First-principles data

| compound | symmetry | case | method | remark | formation enthalpy [eV] | expt. |
|---|---|---|---|---|---|---|
| ScZrRuAg | P4mm | neutral Sc-on-Zr antisite, 32-atom cell, from the pure elements | r2SCAN meta-GGA | - | -0.5 | - |
| Ga3AlNP3 | P3m1 | neutral Ga-on-Al antisite, 32-atom cell, from the pure elements | r2SCAN meta-GGA | - | 0.4 | - |
| Sn2Hf2S5Se3 | P3m1, no. 156 | point defect V_S^{0} (site 5 of 5), 48-atom cell, μi = μi(pure element) | r2SCAN+D3(BJ)-ATM | - | 4.6 | - |
| Ga6NiCa | P4/mmm, no. 123 | point defect V_Ga^{0} (9-fold site), 32-atom cell, μi = μi(pure element) | HSE06 hybrid DFT | doubtful: it includes the strain energy of another functional's geometry | 1.2 | - |
| Ga2InN2As | P3m1, no. 156 | point defect In_As^{0}, 24-atom cell, μi = μi(pure element) | HSE06 hybrid DFT | doubtful: it includes the strain energy of another functional's geometry | 1.8 | - |
| BaSrHgSn | F-43m | neutral Ba-on-Hg antisite, 32-atom cell, from the pure elements | r2SCAN+rVV10 | - | 1.2 | - |
| Pt5Se9Te | P3m1, no. 156 | point defect V_Se^{0} (site 3 of 9), 45-atom cell, μi = μi(pure element) | rVV10 | - | 1.4 | - |
| V2AlN | R-3m | neutral N interstitial, 28-atom cell, from the pure elements | r2SCAN meta-GGA | - | -1.2 | - |
| Sn2ZnMg3O8 | Imm2, no. 44 | point defect V_Sn^{0}, 28-atom cell, μi = μi(pure element) | HSE06 hybrid DFT | doubtful: it includes the strain energy of another functional's geometry | 11.3 | - |
| Bi | P63/mmc | neutral Bi vacancy, 32-atom cell, from the pure elements | SG4 | doubtful: it includes the strain energy of another functional's geometry | 1.6 | Bi (rhombohedral, R-3m): vacancy formation energy = 0.35 eV |
| TaTi4Hf3N8 | R-3m, no. 166 | point defect V_Ti^{0} (site 2 of 2), 32-atom cell, μi = μi(pure element) | PET-OMat-S (machine-learned potential) | - | 2.6 | - |
| Ni3La2MgSb4 | P-4m2, no. 115 | point defect Ni_Sb^{0} (site 3 of 3), 30-atom cell, μi = μi(pure element) | r2SCAN+rVV10 | doubtful: it includes the strain energy of another functional's geometry | 2.4 | - |